Computed values

Compound & Case & Functional & Remark & Result \\
\hline
oxygen vacancy near the a-SiO₂/a-InGaZnO₄ interface (model 2) & 0.5 Å into the amorphous InGaZnO4 from interface 2, total charge 0, reaction: among the atoms of the O vacancy + H2, a step that breaks In-Si, Zn-O and H-H and forms In-O, In-O, In-O, In-H, Zn-O, Zn-O and Si-H & r2SCAN+rVV10 & one path at one site in one model; a more direct path may be much lower; not checked against measurements & forward barrier height 1.18 eV; backward barrier 2.16 eV \\
Ge3≡Ge• dangling bond near the GeO₂/Ge(001) interface & 1.5 Å into the Ge from interface 2, total charge +1, reaction: Ge-H → bare Ge + H in a nearby bond & HSE06 & one path at one site in one model; more than one step, with one saddle converged; a carrier stays in the bands, so the reacting atoms have another charge; not checked against measurements & forward barrier height 1.77 eV \\
Si dangling bond back-bonded to three N atoms near the interface of Si₃N₄ on the polar faces of Al₀.₂₅Ga₀.₇₅N & 5.1 Å into the amorphous Si3N4 from interface 2, the N face, (000-1), of Al0.25Ga0.75N against Si3N4, total charge 0, reaction: Si-H + H′2 → Si-H′ + HH′ & HISS & one path at one site in one model; not checked against measurements & forward barrier height 2.53 eV \\
a Ga dangling bond (backed by three N) near the interface of Al2SiO5 on GaN(0001) & 0.9 Å into the GaN from interface 1, the Ga face, (0001), of GaN against Al2SiO5, total charge 0, reaction: Ga• + HF → Ga-F + H & RPBE & one path at one site in one model; the start is hardly a minimum; not checked against measurements & forward barrier height 0.01 eV; energy difference between final and initial states, E_f − E_i -0.56 eV \\
V_O near the SiO₂/Si(001) interface, model 2 & 1.4 Å into the amorphous SiO2 from interface 1, total charge +1, reaction: Si-H-Si → Si-Si + H on a nearby anion & HISS & one path at one site in one model; not checked against measurements & forward barrier height 2.19 eV; backward barrier 1.70 eV; energy difference between final and initial states, E_f − E_i 0.49 eV \\
an N dangling bond (backed by three Ga) near the interface of Si3N4 on the polar faces of GaN & 1.0 Å into the GaN from interface 2, the N face, (000-1), of GaN against Si3N4, total charge 0, reaction: among the atoms of N• + H2, a step that breaks N-Si and forms N-H and Si-N & r2SCAN+rVV10 & one path at one site in one model; a more direct path may be much lower; not checked against measurements & forward barrier height 1.09 eV \\
normal Hf-O bond near the interface of a-HfO₂ on a-Al₂O₃ & 1.3 Å into the amorphous HfO2 from interface 1, total charge 0, reaction: Hf-O + H2 → Hf-H + H-O & r2SCAN+rVV10 & one path at one site in one model; the bonds that change differ from those named; not checked against measurements & forward barrier height 0.12 eV; backward barrier 0.76 eV; energy difference between final and initial states, E_f − E_i -0.64 eV \\
a C dangling bond (backed by three Si) near the interface of nitrided SiO2 on the polar faces of 4H-SiC & 0.9 Å into the 4H-SiC from interface 2, the C face, (000-1), of 4H-SiC against nitrided SiO2, total charge 0, reaction: C• + H2 → C-H + H & HISS & one path at one site in one model; the same calculation in HSE06 missed its lab check & forward barrier height 0.26 eV; backward barrier 0.20 eV; energy difference between final and initial states, E_f − E_i 0.06 eV \\
near-interfacial V_O in an amorphous HfO₂/InGaZnO₄ bilayer, both layers amorphous & 0.0 Å into the amorphous HfO2 from interface 1, total charge +1, reaction: H in the O vacancy → the vacancy + H on a nearby anion & HSE06 & one path at one site in one model; an end point may not be fully relaxed; may include a change elsewhere in the stack; more than one step, with one saddle converged; the path dips below its start; not checked against measurements & forward barrier height 1.26 eV \\
an O vacancy near the interface of amorphous Al2O3 on amorphous InGaZnO4 & 0.6 Å into the amorphous Al2O3 from interface 1, total charge +2, reaction: H in the O vacancy + H on a nearby anion → the vacancy + H2 & HISS & one path at one site in one model; not checked against measurements & forward barrier height 1.45 eV; backward barrier 0.78 eV; energy difference between final and initial states, E_f − E_i 0.67 eV \\
a Si dangling bond (backed by three Si) near the interface of SiO2 on Si0.75Ge0.25(001) strained to Si & 0.8 Å into the Si0.75Ge0.25 from interface 2, total charge 0, reaction: Si• + HCl → Si-Cl + H & HISS & one path at one site in one model; the released atom ends up bonded, not free; not checked against measurements & forward barrier height 0.56 eV; backward barrier 1.41 eV; energy difference between final and initial states, E_f − E_i -0.85 eV \\
a regular O atom near the interface of amorphous HfO2 on amorphous InGaZn4O7 & 1.8 Å into the amorphous HfO2 from interface 2, total charge +1, reaction: O-H → H on another O, sought towards the channel's middle & r2SCAN & one path at one site in one model; not checked against measurements & forward barrier height 0.80 eV; backward barrier 0.18 eV; energy difference between final and initial states, E_f − E_i 0.62 eV \\